compound & theory & remark & result \\
\hline
W-site Ag in free-standing 2H-WSe$_2$ single layer & HSE06 hybrid DFT & such sites, shapes and spins missed their lab check & d(Ag–Se) to the nearest neighbour at q = +1 2.59 Å; Bader (QTAIM) charge of the Ag atom, q = +1 0.30 e; d(Ag–Se) to the nearest neighbour at q = 0 2.64 Å; Bader (QTAIM) charge of the Ag atom, q = 0 0.32 e; d(Ag–Se) to the nearest neighbour at q = -1 2.58 Å; Bader (QTAIM) charge of the Ag atom, q = -1 0.34 e \\
Ag-for-Pt substitution in a freestanding 1T-phase PtSe$_2$ monolayer & HSE06 hybrid DFT & such sites, shapes and spins missed their lab check & d(Ag–Se) to the nearest neighbour at q = +1 2.55 Å; Bader (QTAIM) charge of the Ag atom, q = +1 0.34 e; net spin magnetic moment (q = 0) 1 Bohr magnetons; d(Ag–Se) to the nearest neighbour at q = 0 2.53 Å; Bader (QTAIM) charge of the Ag atom, q = 0 0.38 e; d(Ag–Se) to the nearest neighbour at q = -1 2.51 Å \\